Calculated properties

| Compound | Space group | System | Method | Remark | Result |
|---|---|---|---|---|---|
| gas-phase dissociative electron attachment e⁻ + Si(OH)(OEt)2 → Si(OEt)2 + OH⁻ | - | - | CCSD(T)//ωB97X-D3(BJ) | not checked against measurements | reaction threshold energy from thermochemistry at 0 K 1.57 eV |
| SiO2(101) surface (α-cristobalite) bearing 4.9 OH/nm² as single silanols | - | reaction O-Fe(iPr-amd)* + H2O → O-Fe(OH)* + HiPr-amd (co-reactant's ligand exchange; following O-H* + Fe(iPr-amd)2 → O-Fe(iPr-amd)* + HiPr-amd; the grafted Fe is bonded to one O and one OH of the surface; iPr-amd = N,N'-diisopropylacetamidinato), 1.63 nm² surface cell | r2SCAN+rVV10 | - | QTAIM (Bader) charge of the reacting Fe atom at the transition state 1.37 e; QTAIM (Bader) charge of the reacting O atom at the transition state -1.23 e; QTAIM (Bader) charge of the reacting H atom at the transition state 0.61 e |
| diamond cubic silicon | - | complex formed by the Fe interstitial and Al on a lattice site, total magnetization (μB): 4 for q = +1, 3 for q = 0 | DD-r2SCAN + one-dimensional multiphonon theory with HSE06 coupling | from an extrapolated curve; such values missed their lab check badly, and real capture can be far faster | hole trapping cross-section at room temperature, direct multiphonon mechanism, trap charge 0 before capture 2.2e-15 cm² |
| amorphous In-Ga-Zn oxide (In:Ga:Zn = 3:2:1) | - | O atom (bonded to 3 In and 1 Ga; 2.82 Å from the defect) at interstitial H (charge -1; as H on metal; nearest metals Ga at 1.5 Å, In at 2.3 Å, Ga at 3.4 Å, Ga at 3.7 Å and Zn at 3.8 Å) | LAK on r2SCAN geometries | such values missed their lab check; a learned potential made the glass; usually not the lowest form at this charge; includes a lasting rearrangement of the glass | ¹⁷O quadrupole coupling constant (C_Q) 3.27 MHz |
| hydroxylated m-HfO2(-111) surface (OH coverage: 2.3 nm⁻² terminal, 2.3 nm⁻² bridging) | - | band of the wag of CH2 bonded to two C (mixed with the bend of CH bonded to two C and Ru; C-C stretch of CH bonded to two C and Ru; one mode per cell) at the reacting site after the step O-H* + Ru(EtCp)(dmpd) → O-Ru(EtCp)* + Hdmpd (dmpd = 2,4-dimethylpentadienyl), cell area 1.3 nm² | r2SCAN+rVV10 | such values missed their lab check in r2SCAN+rVV10; the product may have lower forms | harmonic vibrational frequency 1337 cm^-1 |
| CH4 adsorbed on Ge(100)-(2×1), with one SH and one H on each dimer, and every SH on the same side of the row | - | coverage 0.78 per nm², intact | r2SCAN+rVV10 | - | shortest non-bonded adsorbate C to surface H distance 2.96 Å; maximum adsorption-induced C–H bond length change 0.002 Å |
| gaseous OsI4 | - | name: osmium tetraiodide | binary-encounter-Bethe (BEB) theory on G0W0 levels//ωB97X-D3(BJ) | not checked against measurements | total ionisation cross section σ_ion for 70 eV electrons 28.5 Å²; total ionisation cross section σ_ion for 100 eV electrons 26.2 Å²; total ionisation cross section σ_ion for 200 eV electrons 19.2 Å²; total ionisation cross section σ_ion for 500 eV electrons 10.6 Å²; total ionisation cross section σ_ion for 1000 eV electrons 6.27 Å² |
| luzonite Ga3AlAs4 | P-43m | interstitial Au, an ordered alloy | r2SCAN with HSE06 band edges | a lower state may be missing; spin-orbit coupling matters here, and is left out; less sure for a partly filled d or f shell | charge-state transition level (+/−) referenced to the VBM 1.22 eV; charge-state transition level (+/−) under the CBM 0.45 eV |
| P substituting for In near the interface of Al2O3 with In-terminated InP(001) | - | distance into InP from interface 1 of 0.4 Å, interface 1 being the upper (001) face of InP with cation termination, against Al2O3, neighbours 3 O + 2 P | HISS | one site in one model; includes a wider rearrangement of the stack; a charge may be bound only by the small cell; the same calculation in HSE06 missed its lab check | +2/0 trap level above the InP valence band edge 1.40 eV |
| polar orthorhombic (Pca21) HfO2 with Ba on 6.25% of the cation sites and W on 6.25% of the cation sites | - | stress-free, one quasi-random Hf28Ba2W2O64 cell, uniform polarization reversal with the polar and spacer layers swapping roles | r2SCAN+rVV10 | not checked against measurements | reaction energy of polarization switching, E_final − E_initial, without dopant rearrangement -10.5 meV per formula unit; Ps = ΔP/2 along the c axis 51.5 μC/cm2 |
| clean GaN(10-10) slab | - | O atom (bonded to H and C; donating an H bond to N) of intact adsorbed acetylacetone (enol), surface coverage 1.01 nm⁻² | r2SCAN+rVV10 | at best metastable, as a reacted form is lower | length of the O–H bond 1.01 Å; length of the O–C bond 1.39 Å; H···N hydrogen-bond length (as donor) 1.71 Å; height z (z = 0 at the top heavy atom of the adsorbate-free surface) 1.9 Å |
| surface reaction cyclo[CH2CH2CH2CH2CH2CH2]* -> cyclo[CH2CH2CH2CH2CH2CH]* + H* on the (110) face of tetragonal MoSi2, Mo/Si-terminated | - | - | harmonic transition-state theory on r2SCAN+rVV10//rev-vdW-DF2 | the same calculation in rev-vdW-DF2 missed its lab check on barriers | log10 of the forward rate constant in s⁻¹ at 200 °C 1.8; log10 of the forward rate constant in s⁻¹ at 300 °C 3.7; log10 of the forward rate constant in s⁻¹ at 400 °C 5.0; lg(k_rev/s⁻¹) at 300 °C, site-normalised, unit coverages 7.3; log10 of the probability of reaction per surface impingement from the gas at 300 °C -6.0 |